Simulation summary

ωB97M-V//r2SCAN+rVV10 predicts that the reaction Al* + F* + CH4(g) → Al(CH3)* + HF(g) at a top Al atom (originally bonded to 5 F) on α-phase AlF₃(112̄0) (1.39 nm² cell) (remark: not checked against measurements) has an energy change on ligand uptake of 1.78 eV.
r2SCAN+rVV10 predicts that the etch step (*O)SiF3 + NH3(g) → *OH + SiF3(NH2)(g) (NH3 breaking the last Si-O back bond; once the site has reacted with 2 HF) on OH-terminated SiO₂(101) (α-cristobalite, single silanols, 4.9 OH nm⁻²) (1.63 nm² cell) (remark: this method missed its lab check on barriers; a higher saddle may lie on the way; a lower path may exist) has a ΔE‡ relative to the adsorbed reactants of 1.59 eV, a ΔETS vs. isolated reactants of 0.62 eV, an energy barrier for the back reaction from the adsorbed product complex of 0.72 eV and a maximum energy increase from any state to any later state along the reaction path, counting desorption of 1.63 eV.
ωB97X-D3(BJ) gives gaseous Al(SiH3)2 (name: bis(silyl)aluminium) a ZPE of 1.325 eV.
r2SCAN-D4//ωB97X-D3(BJ) predicts that gaseous CrBr3 (name: chromium tribromide) (remark: not checked against measurements) has a vertical IP of 9.31 eV, a vertical electron affinity (VEA) of 2.88 eV, an EA_ad of 3.43 eV and a vertical detachment energy (VDE) of the anion of 3.87 eV.